DFT results

acetic acid adsorbed on amorphous SiO2 with 4.1 Si-CH3 per nm², coverage 0.69 per nm², reacted: C3H7O2 (with CH3 from the surface, on Si) / HSE06-D3//r2SCAN+rVV10 (remark: not checked against measurements; one small patch, and a learned potential made the glass; other products may be lower) / reactive adsorption energy from the gas (negative if exothermic): -1.07 eV
thiophene adsorbed on bare Mo(110), coverage 0.89 per nm², reacted: its S on 2 Mo, 1 of its C on 3 Mo, 3 of its C on 1 Mo, 1 of its H on 1 Mo, rearranged, and in the adsorbate 1 S-C bond opened / rev-vdW-DF2 (remark: the same calculation in r2SCAN+rVV10 missed its lab check; other products may be lower) / reactive adsorption energy from the gas (negative if exothermic): -4.09 eV
SiHMe3 adsorbed on Si(100)-(2×1), with one F on each dimer atom, coverage 0.85 per nm², reacted: split into SiC3H9F (with F from the surface, unbound) and H (on Si), 1 Si-H bond opened / RPBE-D3//r2SCAN+rVV10 (remark: not checked against measurements; other products may be lower) / reactive adsorption energy from the gas (negative if exothermic): -0.87 eV
NH3 on hydroxylated α-Al2O3 (0001) with 5.1 on-top OH and 5.1 bridging OH groups per nm², coverage 0.73 per nm², reacted: NH4 (with H from the surface, unbound) / rev-vdW-DF2//r2SCAN+rVV10 (remark: not checked against measurements; other products may be lower) / reactive adsorption energy from the gas (negative if exothermic): -1.79 eV
Si2H6 adsorbed on the hydroxylated anatase TiO2 (001) surface (4.7 terminal OH nm⁻²), coverage 0.78 per nm², reacted: split into SiH4 (unbound) and SiH2 (on O), 1 Si-Si and 1 Si-H bonds opened and 1 Si-H bond formed / rev-vdW-DF2//r2SCAN+rVV10 (remark: not checked against measurements; electrons probably enter the slab's conduction band, so it's sensitive to the cell and method; the real surface's reconstruction is left out; other products may be lower) / reactive adsorption energy from the gas (negative if exothermic): -1.82 eV
GeCl4 adsorbed on bare Rh(111), coverage 1.01 per nm², reacted: split into Ge (on Rh) and 4 × Cl (on Rh), 4 Ge-Cl bonds opened / r2SCAN+rVV10 (remark: this method missed its lab check) / reactive adsorption energy from the gas (negative if exothermic): -5.38 eV
AlCl3 adsorbed on fluorinated wurtzite ZnO(0001), with 5.6 bridging F per nm², coverage 0.92 per nm², reacted: split into AlCl2 (on F and Zn) and Cl (on Zn), 1 Al-Cl bond opened / r2SCAN+rVV10 (remark: not checked against measurements; the slab has an unscreened polarization field; counts from the monomer, though the vapour can be largely dimers; other products may be lower) / reactive adsorption energy from the gas (negative if exothermic): -4.18 eV
HF on the (001) face of fluorinated monoclinic ZrO2 with 7.5 bridging F/nm², coverage 0.93 per nm², reacted: split into F (on Zr) and H (on O), 1 F-H bond opened / rev-vdW-DF2//r2SCAN+rVV10 (remark: not checked against measurements) / reactive adsorption energy from the gas (negative if exothermic): -1.31 eV
Zr(NEtMe)4 adsorbed on amorphous InGaZnO4 with 6.9 OH per nm², coverage 0.43 per nm², reacted: ZrC12H33N4 (with H from the surface, on Ga and O) / ωB97M-V//r2SCAN+rVV10 (remark: not checked against measurements; one small patch, and a learned potential made the glass; the surface is metastable, as it has a lower form; other products may be lower) / reactive adsorption energy from the gas (negative if exothermic): -3.95 eV
PH3 adsorbed on bare NiSi(010), in the setting Pnma, whose b is the shortest axis, coverage 0.89 per nm², reacted: split into PH2 (on Si) and H (on Si), 1 P-H bond opened / vdW-DF2 (remark: not checked against measurements; the thin slab distorts; the surface is metastable, as it has a lower form; other products may be lower) / reactive adsorption energy from the gas (negative if exothermic): -1.07 eV
TaCl5 adsorbate on a bare β-Ga2O3(010) slab, coverage 0.73 per nm², reacted: split into TaCl4 (on Ga and O) and Cl (on Ga), 1 Ta-Cl bond opened / r2SCAN+rVV10 (remark: not checked against measurements; the surface is metastable, as it has a lower form; other products may be lower) / reactive adsorption energy from the gas (negative if exothermic): -5.18 eV
AlEt3 adsorbed on Si0.5Ge0.5(100)-(2×1), with one H on each dimer atom, coverage 0.82 per nm², reacted: split into AlC4H10 (on Ge) and C2H5 (on Si), 1 Al-C bond opened / HSE06-D3//r2SCAN+rVV10 (remark: not checked against measurements; one random arrangement of the alloy; counts from the monomer, though the vapour can be largely dimers; other products may be lower) / reactive adsorption energy from the gas (negative if exothermic): -1.17 eV